Compound, Symmetry, Case, Method, Remark, Result
heavily manganese-doped 4H-SiC (P6_3mc) with 1.56% silicon-site substitution (7.6×10²⁰ cm⁻³), -, "periodic array of neutral dopants, site beside 4 C (quasi-cubic), at the undoped r2SCAN lattice, site symmetry 3m, no spin-orbit coupling", HSE06 on r2SCAN geometries, "not checked against measurements; another form is close in energy, and other methods may prefer it", ΔE_V on doping (host-core aligned) -0.066 eV; Bloch character retained by the valence band edge 87 %; Mn contribution to the valence band maximum 1.1 %; difference in valence band edge energy between spin channels (minority minus majority) 0.033 eV; ΔE_C on doping (host-core aligned) 0.007 eV; band-unfolding weight of the CBM state 81 %
wurtzite Zn0.67Mg0.33O with Zr on 2.08% of the cation sites and compensating vacancies on 2.08% of the cation sites, -, "stress-free, one quasi-random Zn30Mg16ZrO48 cell, lowest unconstrained path found for polarization reversal in 48 formula units", LDA, not checked against measurements, barrier height for polarization switching 28.1 meV per formula unit
glassy GeSe, -, "one Ar atom, at one cell's lowest site, centred 3.36 Å from the nearest atom of the undisturbed glass, closest contact Ar to Se 3.46 Å", r2SCAN on r2SCAN+rVV10 geometries, not checked against measurements; a learned potential made the glass, E(host + dissolved gas) − E(host) − E(free gas) 0.02 eV
non-crystalline Ga-Zn oxide of metal composition Ga:Zn = 1:5, -, "O atom (neighbours Zn at 1.91 Å (which has 4 O), Zn at 1.98 Å (4 O), Zn at 1.98 Å (4 O), Zn at 2.04 Å (4 O)), defect-free, quenched sample 4, 1 eV broadening, energy scale calibrated to ZnO's measured peak", r2SCAN with a full core hole, such values missed their lab check; a learned potential made the glass, "oxygen K-edge XAS onset (0.25 Mb cross-section threshold) 531.80 eV; O K-edge XAS intensity-weighted average energy (IWAE, 528–548 eV) 538.81 eV; 1st peak energy in O K-XANES (of 3 peaks) 534.1 eV; E_peak (O K-edge XAS, 2nd of 3 peaks) 539.0 eV; E_peak (O K-edge absorption, peak 3 of 3) 544.7 eV"
Nb_4/m-HfO2(-111) (clean surface), -, lowest heaped or upright form, r2SCAN+rVV10, -, shortest intracluster Nb–Nb distance 2.29 Å; distance to the nearest surface O atom 2.17 Å; Σq_Bader over the cluster atoms 0.96 e; net spin magnetization of the cluster by Hirshfeld partitioning 0.1 μ_B; cluster/support interaction energy with the isolated cluster kept at its adsorbed geometry (positive for attraction) 8.03 eV
B-tantalum pentoxide, "C2/c, no. 15", Pd incorporated on the Ta sublattice (Pd_Ta), HSE, -, "nearest-neighbour Pd–O distance, charge state -3 2.08 Å; displacement of Pd from the lattice site in charge state -3 0.10 Å; nearest-neighbour Pd–O distance, charge state -4 2.13 Å; displacement of Pd from the lattice site in charge state -4 0.21 Å; nearest-neighbour Pd–O distance, charge state -5 2.05 Å; displacement of Pd from the lattice site in charge state -5 1.12 Å"
alpha-alumina, "R-3c, no. 167", "pair made of Zn incorporated on the Al sublattice and an interstitial H atom (Zn_Al–H_i), charge +1, spin 1/2, about C1 symmetry, nucleus: Al with 6 O at 1.83 to 2.11 Å, 1.98 Å from the atom with the most spin", HSE, the isotropic part lacks core polarization, isotropic hyperfine parameter a for ²⁷Al -12.5 MHz; b(²⁷Al) = (A_∥ − A_iso)/2 0.88 MHz
cubic ScAl, "Pm-3m, no. 221", "Ni diffusing by the vacancy mechanism, on Al's site, paired with a vacancy of Al", r²SCAN, "not checked against measurements; the whole cell distorts, so it may depend on the cell's size; activation energies built on it missed their lab check", "barrier to long-range 3D migration 2.39 eV; E_saddle,max (solute hops) − E_min (solute–vacancy pair) 2.39 eV"
C/Os(0001) (single adatom), -, -, r2SCAN+rVV10, -, "minimum adatom–Os distance in the ground-state adsorption geometry 1.96 Å; adatom height at the lowest-energy site, relative to the outermost atom of the clean surface 1.08 Å; Bader charge q in the most favorable site -0.76 e; Hirshfeld spin moment (absolute value) of the adsorbed atom at its global-minimum adsorption site 0.00 μ_B; hcp versus fcc hollow energy difference, hcp minus fcc -0.717 eV"
monoclinic ZrO2, P21/c, "C on O's site next to Si on Zr's site, charge +1, spin 1/2, on the O site with 4 Zr at a mean 2.21 Å, about C1 symmetry, nucleus: O with 1 C at 1.43 Å and 3 Zr at 2.14 to 2.41 Å, 1.43 Å from the atom with the most spin", DD-PBE0 on HSE06 geometries, this charge is never the stable one, ¹⁷O hyperfine coupling (A_xx + A_yy + A_zz)/3 -12.9 MHz; uniaxial hyperfine constant b of the oxygen-17 nucleus (A∥ = a + 2b) -19.8 MHz; eQV_zz/h at the ¹⁷O nucleus -7.10 MHz; N↑ − N↓ in the atom's Voronoi cell 0.112 electrons
"TiO2:Sb (rutile, 4 Sb_Ti and 1 V_Ti in 16 formula units)", -, "lowest arrangement found, stress-free, space group C2/m", HSE06 on r2SCAN+rVV10 geometries, not checked against measurements; the rutile cell can't hold a distortion that may lower it, calculated energy gap 3.57 eV
"unpassivated θ-TaN(0001), Ta-terminated", -, "ordered monolayer of the carboxylic acid C19H38O2 (R-COOH → RCOO* + ½ H2, R = octadecyl), 4.48 molecules per nm², 1 per cell", BEEF-vdW on rev-vdW-DF2 geometries, "not checked against measurements; the uncoated surface has a lower, rebuilt form; a carboxylate has bent over, and binds through its carbon too", reaction energy per molecule relative to the uncoated surface and gas-phase molecules (negative = favorable) -3.61 eV